Task: estimate the DFT (PBEsol) result for potassium bismuth disulfide (C2/c).
Answer: ε$_{static}$ (point-charge screening) 14.2

Q: What does r2SCAN meta-GGA give for Fe7Co8Al (Pm-3m)?
A: The bulk modulus B is 201 GPa.